Simulation summary

[PBEsol on HSE06 geometries] diamond cubic silicon, Bi-vacancy complex (V_Si–Bi_Si), charge +1, spin 1, about Cs symmetry (remark: the ground state is unsure; not a gapped ground state in this method): spin population summed over all Bi atoms = 0.06 electrons, spin population summed over all Si atoms = 1.94 electrons